Calculations on PaNa3Ge2S6 (C2/m) with r2SCAN meta-GGA yield a sulfur 3p occupation number per atom of 4.7 and a centroid of the occupied S 3p PDOS (E_VBM = 0) of -2.41 eV.